Simulation summary

* the gas-phase ion-pair formation e⁻ + WO2(OiPr)2 → WO2(OiPr)⁻ + OiPr⁺ (rearranged) + e⁻: PBE0-D3(BJ)//ωB97X-D3(BJ) (remark: not checked against measurements) thermodynamic energy threshold E_thr at 0 K 8.42 eV
* gas-phase dissociative ionization e⁻ + Ir(acac)3 → Ir(acac)2 + acac⁺ (rearranged) + 2 e⁻, acac: acetylacetonato: ωB97M-V//ωB97X-D3(BJ) (remark: not checked against measurements) thermodynamic energy threshold E_thr at 0 K 11.62 eV
* the gas-phase dissociative electron attachment e⁻ + RuS3 → RuS2 + S⁻: r2SCAN-D4//ωB97X-D3(BJ) (remark: not checked against measurements; the double hybrid and the other functionals disagree; a ground state's spin is unsure) thermodynamic energy threshold E_thr at 0 K 2.05 eV
* the gas-phase dissociative electron attachment e⁻ + SiH2ClI → SiH2I⁻ + Cl: ωB97M-V//ωB97X-D3(BJ) (remark: not checked against measurements) thermodynamic energy threshold E_thr at 0 K 2.38 eV